Computed values

With r2SCAN+rVV10, we obtain for charge-compensated Gd/Ti co-doped polar orthorhombic Hf0.5Zr0.5O2 (Pca2_1) with Gd on 6.25% and Ti on 3.12% of cation sites and vacancies on 1.56% of O sites (zero stress, single Zr15Hf14Gd2TiO63 SQS, single domain, axis 1 ∥ long axis, axis 3 ∥ P (fluorite reference)) (remark: not checked against measurements; functionals disagree widely) a piezoelectric constant e33 of -1.22 C/m². With HSE06, we obtain for w-ZnO with 8.33% S on the anion sublattice (unstrained single-domain Zn48O44S4 supercell) (remark: not checked against measurements) a piezoelectric constant e33 of 1.10 C/m², a piezoelectric constant e31 of -0.52 C/m², a piezoelectric constant e15 of -0.41 C/m² and a piezoelectric constant e31,f of a clamped film of -1.02 C/m². Calculations on Cd-doped wurtzite ZnO with Cd on 8.33% of cation sites ((0001) thin film under -1% biaxial strain, one quasirandom Zn44Cd4O48 supercell, monodomain state) with r2SCAN (remark: not checked against measurements) yield a piezoelectric constant e33 of 1.18 C/m², a piezoelectric constant e31 of -0.72 C/m², a piezoelectric constant e15 of -0.55 C/m² and a piezoelectric constant e31,f of a clamped film of -1.32 C/m². Calculations on Pca2₁ HfO2 with Si on 6.25% and Sn on 6.25% of the cation sites (zero stress, single Hf28Si2Sn2O64 SQS, single domain, axis 1 ∥ long axis, axis 3 ∥ P (fluorite reference)) with r2SCAN (remark: not checked against measurements; the polar phase is strongly distorted) yield a piezoelectric constant e33 of -2.66 C/m², a piezoelectric constant e31 of -3.37 C/m², a piezoelectric constant e32 of -1.55 C/m², a piezoelectric constant e15 of -0.50 C/m² and a piezoelectric constant e24 of 0.53 C/m². Calculations on polar orthorhombic (Pca21) Hf0.5Zr0.5O2 with Sc on 12.5% of the cation sites and W on 6.25% of the cation sites (stress-free, one quasi-random Hf13Zr13Sc4W2O64 cell, single domain, axis 1 the long one and 3 along the polarization as counted from fluorite) with r2SCAN+rVV10 (remark: not checked against measurements) yield a piezoelectric constant e33 of -1.74 C/m², a piezoelectric constant e31 of -2.28 C/m², a piezoelectric constant e32 of -1.86 C/m², a piezoelectric constant e15 of -0.40 C/m² and a piezoelectric constant e24 of 0.61 C/m². Calculations on polar orthorhombic (Pca21) HfO2 with La on 12.5% of the cation sites and compensating vacancies on 3.12% of the O sites ((001) film at +2% biaxial strain, one quasi-random Hf28La4O62 cell, single domain, axis 1 the long one and 3 along the polarization as counted from fluorite) with PBEsol (remark: not checked against measurements; the polar phase is strongly distorted) yield a piezoelectric constant e33 of -1.17 C/m², a piezoelectric constant e31 of -1.72 C/m², a piezoelectric constant e32 of -1.70 C/m², a piezoelectric constant e15 of -0.11 C/m² and a piezoelectric constant e24 of 0.38 C/m². With LDA, we obtain for Pca2₁ ZrO2 with Ba on 3.12% and W on 3.12% of the cation sites (zero stress, single Zr30BaWO64 SQS, single domain, axis 1 ∥ long axis, axis 3 ∥ P (fluorite reference)) (remark: not checked against measurements) a piezoelectric constant e33 of -2.12 C/m², a piezoelectric constant e31 of -1.80 C/m², a piezoelectric constant e32 of -1.70 C/m², a piezoelectric constant e15 of -0.20 C/m² and a piezoelectric constant e24 of 0.86 C/m². Calculations on thulium-doped HfO2 in the polar Pca2_1 phase, Tm on 6.25% of cation sites with compensating V_O on 1.56% of O sites (zero stress, single Hf30Tm2O63 SQS, single domain, axis 1 ∥ long axis, axis 3 ∥ P (fluorite reference)) with r2SCAN+rVV10 (remark: not checked against measurements) yield a piezoelectric constant e33 of -1.31 C/m², a piezoelectric constant e31 of -1.32 C/m², a piezoelectric constant e32 of -1.37 C/m², a piezoelectric constant e15 of -0.18 C/m² and a piezoelectric constant e24 of 0.61 C/m². Calculations on wurtzite GaN with Sr on 16.7% of the cation sites and Sn on 16.7% of the cation sites (stress-free, one quasi-random Ga32Sr8Sn8N48 cell, single domain) with LDA (remark: not checked against measurements; the gap is narrow, which makes responses unsure; linear only in small strains; functionals disagree widely) yield a piezoelectric constant e33 of 0.67 C/m². Calculations on HfO2:La (Pca2₁, La on 6.25% of cation sites, 1.56% of O sites vacant for charge balance), dopants filling adjacent (010) cation planes in turn (no applied stress, Hf30La2O63 model cell, single-domain crystal, axis convention: 1 the longest axis, 3 parallel to P on the fluorite-referenced branch) with HSE06 (remark: not checked against measurements) yield a piezoelectric constant e33 of -1.56 C/m², a piezoelectric constant e31 of -2.29 C/m², a piezoelectric constant e32 of -1.51 C/m², a piezoelectric constant e15 of -0.49 C/m² and a piezoelectric constant e24 of 0.43 C/m². With HSE06, we obtain for polar orthorhombic (Pca21) ZrO2 with Si on 3.12% of the cation sites and Ce on 3.12% of the cation sites (stress-free, one quasi-random Zr30SiCeO64 cell, single domain, axis 1 the long one and 3 along the polarization as counted from fluorite) (remark: not checked against measurements) a piezoelectric constant e33 of -1.62 C/m², a piezoelectric constant e31 of -2.21 C/m², a piezoelectric constant e32 of -1.88 C/m², a piezoelectric constant e15 of -0.44 C/m² and a piezoelectric constant e24 of 0.84 C/m².